With SevenNet-0+D3(BJ) (machine-learned potential), we obtain for the (110) surface of Sr2P2O7 [C2/m] (17.0 Å film) a surface energy of 0.69 J/m2. Calculations on monoclinic HgSnS(010) surface [P2$_1$/m] (11.9 Å thick film) with PBEsol+D3 (remark: doubtful: it includes the strain energy of another functional's geometry) yield a surface energy of 0.51 J/m2. With PBEsol, we obtain for monoclinic Ga$_2$V$_2$O$_7$(110) surface [C2/m] (9.7 Å thick film) a surface energy of 0.81 J/m2. Calculations on orthorhombic Nb$_5$Al(010) surface [Cmmm] (13.6 Å thick film) with LDA (remark: doubtful: it includes the strain energy of another functional's geometry) yield a surface energy of 2.87 J/m2. Calculations on tetragonal Sc$_4$FeGa$_3$(110) surface [P4/mmm] (9.1 Å thick film) with PBEsol yield a surface energy of 1.55 J/m2. With HSE06, we obtain for trigonal FeCoNi$_2$(11-20) surface [P-3m1] (7.4 Å thick film) (remark: doubtful: it includes the strain energy of another functional's geometry) a surface energy of 1.44 J/m2. Calculations on the (110) surface of Ca4AgCuN2 [Amm2] (5.7 Å film) with r2SCAN yield a surface energy of 0.99 J/m2. Calculations on the (110) surface of Ir2ZnGa [P4/mmm] (10.6 Å film) with HSE06 (remark: doubtful: it includes the strain energy of another functional's geometry) yield a surface energy of 2.09 J/m2.